DFT results

We ran r²SCAN on Au2Hf3Zr4N6 (space group R-3m) and found that its atomic volume is 13 Å³ per atom. When Ir2Sn3 (space group P63/mmc) is calculated with r²SCAN, the shear elastic modulus is 53 GPa and the Young's modulus of elasticity is 143 GPa. When CsNb4O10 (space group C2/m) is calculated with r²SCAN, the compression modulus is 57 GPa. When 1T-HfS2 (space group P-3m1) is calculated with an optimally tuned hybrid with spin-orbit coupling, the computed energy gap is 2.2 eV. As measured, HfS2 (P-3m1) has a band gap of 1.96 eV. We ran a search for hops corrected in HSE06 (with a learned potential, which alone relaxed some or all structures) on orthorhombic BeSiN2 (space group Pna21) (ion: Cu, by: interstitial, directions: 1) and found that its E_m (Cu_i, lowest-barrier path, HSE06) is 0.54 eV. We ran r²SCAN on AgSO4 (space group P21/m) and found that its net spin moment is 0.0 Bohr magnetons per atom. We ran HSE06 on Yb6Mg2Sb2Te5 (space group R-3m) and found that its computed energy gap is 1.1 eV. We ran r²SCAN+U on Mn3In3TiSbO12 (space group R3) and found that its theoretical density is 6.10 g/cm^3 and its energy relative to competing phases is 36 meV atom⁻¹. We ran r²SCAN+rVV10 on the (01-13) B4As3S4 surface (space group P-3) (remark: perhaps lowered by a distortion) and found that its γ_surf is 0.4 J/m2. When Mg2Ti3Nb4N9 (space group Fm-3m) is calculated with r²SCAN, the atomic volume is 10 Å³ per atom. We ran PBEsol on NiAu2Ga4Ge2 (space group P-3m1) and found that its formation energy from the elements is -0.2 eV/atom. When Sc2Ta2W3Re2 (space group P-3m1) is calculated with r²SCAN+rVV10, the theoretical density is 15.09 g/cm^3, the energy relative to competing phases is 244 meV atom⁻¹, the atomization energy per atom is 7.35 eV/atom and the electronic density of states at the Fermi level N(E_F) is 0.68 per eV per atom. We ran r²SCAN+U on NiAl2GeO6 (space group Pna21) and found that its net spin moment is 0.0 Bohr magnetons per atom. We ran r²SCAN on the (10-1) InHf3S6 surface (space group C2/m) (remark: on (10−1), next to Hf and S) and found that its r²SCAN barrier height E_b for dissociative chemisorption of gaseous H2 is 1.05 eV, its kinetic barrier to dissociation of surface-bound H2 with the r2SCAN meta-GGA is 1.19 eV, its E_TS(H2 dissociation, r²SCAN) is 1.05 eV and its adsorption energy ΔE_ads of H2 dissociated into neighboring fragments, calculated with r2SCAN is 0.98 eV. When Ba2(PO4)Br (space group Pbcm) is calculated with r²SCAN+rVV10, the formation energy from the elements is -3.1 eV/atom. We ran r²SCAN on Pd5AgAu3In (space group P4/nmm) and found that its theoretical density is 13.69 g/cm^3, its energy relative to competing phases is 17 meV atom⁻¹, its atomization energy per atom is 3.86 eV/atom and its electronic density of states at the Fermi level N(E_F) is 0.36 per eV per atom. We ran the study of doping limits (r²SCAN+rVV10, against HSE06's band edges) on PtGaSe3 (space group P-3m1) and found that its n-type dopability limit below the conduction-band minimum (CBM) is 0.28 eV. We ran HSEsol on β-B2O3 (space group Cmc21) and found that its net spin moment is 0.0 Bohr magnetons per atom. We ran r²SCAN+rVV10 on the (331) Pt9As6Te2 surface (space group Fm-3m) and found that its γ_surf is 1.0 J/m2. We ran r²SCAN on HgW2Se2S2 (space group P63/mmc) and found that its atomic volume is 21 Å³ per atom. When ordered In0.5Al0.5Cl2 (space group P212121) is calculated with HSE06, the computed energy gap is 5.0 eV. We ran r²SCAN on double perovskite Ca3TeO6 and found that its shear elastic modulus is 69 GPa and its Young's modulus of elasticity is 175 GPa. When HfOSe (space group P4/nmm) is calculated with r²SCAN+rVV10, the net spin moment is 0.0 Bohr magnetons per atom. When Ca2NiHfO6 (space group P21/c) (element: O, face: (1 1 -2)) is calculated with r²SCAN, the surface V_O formation energy is 0.01 eV.